1. MgZnSSe (P-4m2), +2% biaxial strain in the (001) plane: PET-OMAD-S (machine-learned potential) E_strain 3.360 meV per atom, average of the two in-plane principal stresses (tension taken as positive) 1.187 GPa
2. FeSi-type ruthenium monosilicide (P2_13, cubic), -1% biaxial strain in the (111) plane: DFT-r2SCAN lowest zone-centre optic mode frequency (negative when imaginary) 166.7 cm⁻¹
3. orthorhombic SrAuZn2Ga (Imm2, orthorhombic): DFT-PBEsol density of states N(E) averaged over approximately EF ± 0.2 eV 0.487 states/eV per atom, G_VRH 22.47 GPa, E_VRH 60.62 GPa, orientationally averaged unscreened plasma frequency 5.558 eV, ⟨ρλ⟩ (orientational average) 12.23 10⁻¹⁶ Ω m², Poisson's ratio (Voigt–Reuss–Hill average) 0.349
4. trigonal La2Ag2SiSn (P3m1, trigonal): PET-OMat-S (machine-learned potential) incompressibility 64 GPa
5. rhombohedral SrSb2SnO6 (R3, rhombohedral), +1.5% uniaxial strain along [0001]: DFT-PBEsol a-axis length 6.013 Å, unit-cell edge length c 16.48 Å, calculated density 5.270 g/cc, average nearest-neighbor distance 2.064 Å, minimum distance from O to its nearest neighbors 2.002 Å, distance from O to its farthest first-shell neighbor 2.345 Å
6. Sb2S2Se (R-3m), -2.25% biaxial strain in the (0001) plane: HSE06+D3 (remark: doubtful) E_strain 9.434 meV per atom
7. trigonal MgHg2Te3 (P3m1, trigonal): DFT-HSE06 atomic volume 34.8 A^3/atom
8. MgTaZn (P4/nmm): DFT-PBEsol density of states N(E) averaged over approximately EF ± 0.2 eV 0.525 states/eV per atom, elastic stiffness coefficient c11 212.7 GPa, elastic stiffness coefficient c12 36.66 GPa, elastic stiffness coefficient c13 61.82 GPa, elastic stiffness coefficient c33 129.9 GPa, elastic stiffness coefficient c44 50.73 GPa
9. triclinic Rb2LuGaBr5Cl (P1, triclinic): DFT-PBEsol heat of formation -1.72 eV/atom
10. D019 Ni3Sn: DFT-HSE06 (remark: doubtful: it includes the strain energy of another functional's geometry) E − E(Pm-3m) 6.03 meV per atom
11. orthorhombic SnSiGe2 (Pmm2, orthorhombic), -1.6% uniaxial strain along [100]: SCAN+rVV10 E_strain 2.368 meV per atom, longitudinal stress in uniaxial tension (+) or compression (−) -1.892 GPa
12. cubic Cd3PbS4 (Pm-3m, cubic): DFT-r2SCAN calculated bandgap energy 0.00 eV